DFT results

We ran DFT (r2SCAN) on Li2ScGaTe4 (space group I-4) and found that its V/N is 32.1 Å^3/atom.

When Ti2Rh4SiGe (space group Cmmm, orthorhombic) (under biaxial strain of -0.75% in the (001) plane) is calculated with OFR2, the V/N is 13.6 Å^3/atom.

We ran DFT (LDA) on HfTaMo2C4 (space group Cmmm, orthorhombic) and found that its DOS within ~0.2 eV of E_F is 0.429 states/eV per atom.

We ran BLYP on LiCu2VSe4 (space group P-42m) and found that its V/N is 27.1 Å^3/atom.

We ran r2SCAN+D3(BJ) on AlInSi2S6 (space group Cm, monoclinic) and found that its V/N is 20.9 Å^3/atom.

We ran MACE-MPA-0 (machine-learned potential) on CsGeSbI6 (space group P312, trigonal) (remark: without LO-TO splitting) and found that its highest-frequency Γ mode without LO–TO splitting is 177 cm^-1.

We ran PET-OMAD-S (machine-learned potential) on BaRh2Ga (space group R-3m, rhombohedral) and found that its ΔH_f is -0.40 eV atom⁻¹.

We ran r2SCAN+D3(BJ)-ATM+SOC on AcRhH6 (space group R-3m) (-3% biaxial strain in the (0001) plane) and found that its calculated energy band gap is 2.48 eV.

We ran hybrid DFT (HSE06) on Ba2Al3Sn (space group Pmm2, orthorhombic) and found that its calculated energy band gap is 0.00 eV.

We ran DFT (r2SCAN) on In2Al2P3As (space group R3m, rhombohedral) (under uniaxial strain of +1% in the [0001] direction) (remark: without LO-TO splitting) and found that its highest-frequency Γ mode without LO–TO splitting is 438 cm^-1.

When Ru2CoAl4 (space group R-3m, rhombohedral) (under uniaxial strain of +1% in the [11-20] direction) is calculated with DFT (r2SCAN), the V/N is 14.2 Å^3/atom.

We ran DFT (r2SCAN) on CaZnMg2O4 (space group Pmm2, orthorhombic) and found that its V/N is 10.5 Å^3/atom.